Computed values

According to r2SCAN meta-GGA, FePdPt2Ni4 intermetallic (space group No. 115) has a near-Fermi-level density of states (DOS, window half-width ≈ 0.4 eV) of 0.828 states/eV per atom, a spin polarization P close to the Fermi level of -65.95 % and a max. atomic spin moment ms of 3.222 μB.